At the r2SCAN level, Y2Pd3AlGe4 (P-4m2) shows an interband contribution to ε<sub>2</sub> at 3 eV of 14 and an interband contribution to ε<sub>2</sub> at 5 eV of 8.3.
At the r2SCAN level, Y<sub>3</sub>PdGe<sub>3</sub> (C2/m) shows a resistivity–mean free path product along the worst axis of 36.6 ×10⁻¹⁶ Ω m².
At the r2SCAN level, Sr<sub>3</sub>Ag<sub>4</sub>Si<sub>4</sub> (Immm) shows a density of states at the Fermi level of 0.41 per eV per atom.
According to r2SCAN, Ag<sub>13</sub>Au<sub>3</sub> (Amm2) has an average Bader volume of Ag of 16.8 Å³ and an average Bader volume of Au of 19.7 Å³.